{"compound": "gas-phase electron-impact dissociative ionization TiF + e⁻ → F⁺ + Ti + 2e⁻", "method": "CCSD(T)//ωB97X-D3(BJ)", "remark": "not checked against measurements; a ground state's spin is unsure", "thermochemical reaction threshold ΔE(0 K) [eV]": 23.02}
{"compound": "isolated Ag atom on suspended single-layer h-BN containing a V_B, strained 2% biaxially in tension", "method": "r2SCAN+rVV10", "remark": "this method missed its lab check", "depth of the deepest binding site below the free-atom energy (positive if bound) [eV]": 3.84, "E_TS (through-sheet penetration, free atom = 0) [eV]": -2.62, "formation energy at the most stable site, referenced to bulk Ag [eV]": -0.67, "ΔE_TS for passing through the sheet (ref. bulk Ag) [eV]": 0.54, "energy at the most stable site relative to an adatom on the pristine sheet [eV]": -3.53, "energy at the top of the pass-through path measured from the adatom state on the pristine monolayer [eV]": -2.32}